Compound, Symmetry, System, Method, Cleavage energy Ecl [J/m^2]
ordered W0.2Mo0.8S2, Cm, "atomically thin sheet, 1-layer", r²SCAN+D3(BJ), 0.4